r²SCAN predicts that Nb5Zr (space group C2/m) has a ρ of 8.203 g/cm^3, an average nearest-neighbour interatomic distance of 2.822 Å, a lattice constant a of 10.10 Å, a unit cell dimension b of 4.620 Å, a c of 5.936 Å and a conventional unit cell angle β of 125.7 degrees.
DFT-LDA gives CdPRb (space group P-6m2) a formation enthalpy of -0.38 eV atom⁻¹.